Task: estimate the rev-vdW-DF2 result for the band of the twist of SiH2 bonded to two Si (2 modes per cell) at the reacting site before the step H* + H* → H2(g) (with both atoms from the first of two neighbouring top atoms that aren't dimerised (SiH-H and SiH-H); each site atom also has an outer H) on H-covered Si(001)-2×1 (2.4 nm² cell) (remark: not checked against measurements).
Answer: IR band intensity per simulation cell (electric field along the surface normal) 0.0 km/mol

Task: estimate the PBEsol result for the band of the Si-O stretch of OH bonded to Si (mixed with the motion of the slab's own bonds; 2 modes per cell) at the reacting site after the step Hf-O-H* + SiCl4 → Hf-O-SiCl3* + HCl (earlier: HfCl4 binds at O-H and loses Cl as HCl, then H2O replaces the grafted group's Cl with OH, releasing HCl (three times)) on (101)-oriented alpha-cristobalite SiO2 with 4.9 Q3 Si-OH surface sites per nm² (1.6 nm² cell) (remark: not checked against measurements; a dipole slope is far from the other methods'; the product may have lower forms).
Answer: IR band intensity per simulation cell (electric field along the surface normal) 220 km/mol

Task: estimate the r²SCAN+rVV10 result for the band of the scissor of NH2 bonded to Si (4 modes per cell) at the reacting site before the step N-H* + SiMe3(NMe2) → N-SiMe2(NMe2)* + CH4 on β-Si3N4(0001) (NH2: 6.0 nm⁻², NH: 6.0 nm⁻²) (1.5 nm² cell) (remark: not checked against measurements).
Answer: IR band intensity per simulation cell (electric field along the surface normal) 120 km/mol